Calculated properties

yttrium oxybromide (YOBr) (P4/nmm, no. 129) / r²SCAN, of the electrons alone, at long wavelengths / double refraction: 0.137 / index of refraction: 1.989
LaCuO3 (Pnma) / r²SCAN / magnetization M: 0.40 Bohr magnetons per atom
Al<sub>3</sub>Mn<sub>8</sub>B<sub>6</sub> (Cmmm, no. 65) / r²SCAN (remark: the magnetic order is undecided) / largest atom-resolved magnetic moment: 3.20 μB / magnetic polarization J: 0.00 T / magnitude of the spin polarization at the Fermi level: 0.0 % / magnetic energy difference ΔE = E<sub>other</sub> − E<sub>FM</sub> (lowest-energy other order): -13 meV per magnetic atom
BaSbSe2I (Pnma) / r²SCAN+rVV10 / mass per unit volume: 5.44 g cm⁻³ / cohesive energy: 3.59 eV per atom
HfK<sub>2</sub>O<sub>3</sub> (P6<sub>3</sub>/mcm, no. 193) / r²SCAN+rVV10 / E<sub>f</sub>: -2.68 eV per atom
Pt<sub>5</sub>MgSi (P4/mmm, no. 123) / r²SCAN / E<sub>f</sub>: -0.69 eV per atom
AuBaGe<sub>3</sub> (I4mm, no. 107) / r²SCAN / 300 K resistivity of 8-nm-wide square nanowires calculated with the r²SCAN functional: 29.0 μΩ-cm
Er3CuSiS7 (P63) / r²SCAN+rVV10 (remark: 4f moments left out) / magnetization M: 0.00 Bohr magnetons per atom
Y3Pd4 (R-3) / r²SCAN, from the optical spectrum / free-carrier plasma frequency ω<sub>p</sub>: 2.95 eV
PdNiMg<sub>2</sub>Sb<sub>2</sub> (R3m, no. 160) / r²SCAN+rVV10 / computed bandgap energy: 0.00 eV
iron oxyhydroxide (FeO(OH)) (R3m, no. 160) / r²SCAN / computed lowest direct bandgap: 1.62 eV
IrHfTe (F-43m, no. 216) / rev-vdW-DF2 / magnetization M: 0.00 Bohr magnetons per atom